First-principles data

| Formula | Space group | Method | ρ [g cm⁻³] | Signed distance to the hull of all other phases (positive above) [meV/atom] | Cohesion energy [eV/atom] |
|---|---|---|---|---|---|
| KBiClF3 | No. 61 | r²SCAN | 4.95 | 26 | 3.65 |